Compound, Method, Remark, Inverse interface capacitance 1/C_i (ions relaxed) [m²/F], Relaxed-ion equivalent oxide thickness change ΔEOT [Å]
P41212 SiO2(001) on P42/mnm MoO2(001), r²SCAN+rVV10, an idealized interface; this method failed its lab check, -0.9, -0.3
P-3m1 La2O3(0001) on Fm-3m VN(100), r²SCAN+rVV10, an idealized interface; this method failed its lab check, 0.1, 0.0